Simulation summary

Task: estimate the HSE06@PBE result for a sheet of Al2PCl in Pmn21 (2 layers).
Answer: electron affinity (EA) 5.2 eV

Q: What does HSE06 give for BiSbSeTe2 in R3m?
A: The computed energy gap is 0.5 eV.

Task: estimate the PBE result for tantalum pentoxide(010) surface in Cmmm (13.1 Å film).
Answer: electron affinity (EA) 4.7 eV
As measured, Ta2O5 (phase not stated) has an electron affinity of 3.3 eV.

Q: What does r²SCAN give for cadmium telluride(110) surface (6.8 Å film)?
A: The valence band maximum below the vacuum level is 5.5 eV.
As measured, the (110) surface of CdTe (F-43m) has an ionisation energy of 5.78 eV ((110) face, photothreshold).

Task: estimate the rVV10 result for the neutral point defect Cu_i in SiGe in P3m1 (32-atom cell, Ge-rich) (remark: doubtful: it includes the strain energy of another functional's geometry).
Answer: ΔEf 2.0 eV

Task: estimate the PBE result for α-lead dioxide(100) surface (7.6 Å film).
Answer: electron affinity (EA) 7.3 eV

Task: estimate the PBE+D3(BJ) result for the neutral point defect V_Li in BiLiCl2Br2 in Cmmm (24-atom cell) (remark: doubtful: the moment doesn't fit the electron count, so bands are partly filled on this k-mesh).
Answer: M_tot per cell 0.873 μB and maximum spin magnetic moment on a single atom 0.098 μB

Q: What does r²SCAN give for the (100) surface of HgLiTe in Pnma (7.8 Å film)?
A: The electron affinity (EA) is 4.0 eV.